DFT results

LDA predicts that tetragonal BrCd2Cs2I5 (No. 139) has a V/N of 38.6 Å^3/atom. PBE predicts that orthorhombic Al2Mo (No. 65) has an a-axis length of 4.120 Å, a b of 12.10 Å, a lattice parameter c of 3.679 Å, a volumetric mass density of 5.428 g/cm3, a mean nearest-neighbour (NN) spacing of 2.627 Å and a minimum interatomic distance of 2.557 Å. LDA gives Zn substituting for Ga in InGaSe3 (R32) (1 in 6) an electronic density of states near the Fermi level (within about 0.4 eV) of 0.463 states/eV per atom. PBEsol gives orthorhombic C2Hf4N4NbZr (No. 38) a volumetric mass density of 11.72 g/cm3, a mean nearest-neighbour (NN) spacing of 2.241 Å, an a-axis length of 4.515 Å, a b of 4.513 Å, a lattice parameter c of 13.61 Å and a mean interatomic distance between zirconium and its 6 nearest neighbouring atoms of 2.265 Å.